Simulation summary

- tetragonal (P42/nmc) HfO2, clamped to the polar phase's (011) plane at 0% biaxial strain, in its own lowest orientation: LDA (remark: the same calculation in r2SCAN+rVV10 missed its lab check) energy relative to the polar Pca21 film 76.4 meV per formula unit